Bi₂Pb₃Pd [P4/mmm] by optB86b-vdW -> E_f -0.1 eV/atom
NaMgAlAs2 [P2/m] by DFT (r2SCAN) -> E_f -0.7 eV/atom
Ga₂ReGe [P4₂/mnm] by DFT (r2SCAN) -> E_f -0.1 eV/atom
MgY₃LiAs₄ [P2/m] by r2SCAN+rVV10 -> E_f -1.5 eV/atom
Ag2NiGeO4 [P2/m] by r2SCAN+U -> E_f -1.2 eV/atom
Mn₁₂Dy₁₁C₁₈ [I4̄3m] by DFT (r2SCAN) -> E_f -0.4 eV/atom
AlBiBa₂Te₅ [Pnma] by DFT (r2SCAN) -> E_f -1.2 eV/atom
Sr2MgSbO6 [Fm-3m] by DFT (r2SCAN) -> E_f -2.5 eV/atom
aluminium monoxycarbide [Pmc2₁] by DFT (r2SCAN) -> E_f -1.4 eV/atom
RbHf₆C₂N₄F₂₁ [Fmm2] by r2SCANh -> E_f -3.3 eV/atom
titanium(IV) oxide [C2/m] by DFT (r2SCAN) -> E_f -3.3 eV/atom; vs observed: TiO2 (phase not stated): formation enthalpy = -218 kcal/mol (298 K)
BiScS2 [C2/c] by r2SCAN+rVV10 -> E_f -1.4 eV/atom
SnRb₂Br₂F₂ [Pnma] by r2SCAN+rVV10 -> E_f -2.2 eV/atom
Al₂GaP₃ [R3m] by r2SCAN+rVV10 -> E_f -0.7 eV/atom
RaNiO(O2) [Cmc21], no spin by r2SCAN+U -> E_f -1.4 eV/atom
silver gallium disulfide [Pmc2₁] by DFT (r2SCAN) -> E_f -0.6 eV/atom; vs observed: AgGaS2 (I-42d): formation enthalpy = -302.8 kJ/mol, or -0.7846 eV/atom (298 K, EMF)